{"compound": "Bi1 Pd1", "space_group": "P63/mmc", "method": "PBEsol with spin–orbit coupling", "a-axis resistivity at 300 K [uOhm cm]": 13, "c-axis resistivity at 300 K [uOhm cm]": 18}
{"compound": "Au2 Mg1 Pd1", "space_group": "P4/mmm", "method": "PBEsol with spin–orbit coupling", "a-axis resistivity at 300 K [uOhm cm]": 5.4, "c-axis resistivity at 300 K [uOhm cm]": 12}
{"compound": "In3 La3 Rh1 Sn2", "space_group": "P-62m", "method": "PBEsol with spin–orbit coupling", "a-axis resistivity at 300 K [uOhm cm]": 53, "c-axis resistivity at 300 K [uOhm cm]": 37}
{"compound": "In1 Pd2 Sm2", "space_group": "P4/mbm", "method": "r2SCAN", "a-axis resistivity at 300 K [uOhm cm]": 40, "c-axis resistivity at 300 K [uOhm cm]": 38}